First-principles data

| Compound | Symmetry | Case | Method | Calculated band gap [eV] |
|---|---|---|---|---|
| Pb3SeTe2(110) surface | P4/nmm | film thickness 9.6 Å | HSE06 | 1.1 |